DFT results

glassy Si0.59Al0.41O0.568N0.818
functional: r²SCAN+rVV10
remark: a learned potential made the glass
minimum thermal conductivity κ_min at room temperature from the Cahill model: 1.5 W/(m·K)
high-temperature amorphous limit of thermal conductivity (Cahill–Pohl): 2.1 W/(m·K)
v_L: 8.71 km s⁻¹
transverse acoustic velocity: 4.97 km s⁻¹

glassy Ge20Si14Sb20Te46
functional: r²SCAN+rVV10
remark: a learned potential made the glass; its conductivities tend to be high
minimum thermal conductivity κ_min at room temperature from the Cahill model: 0.28 W/(m·K)
high-temperature amorphous limit of thermal conductivity (Cahill–Pohl): 0.28 W/(m·K)
v_L: 2.48 km s⁻¹
transverse acoustic velocity: 1.35 km s⁻¹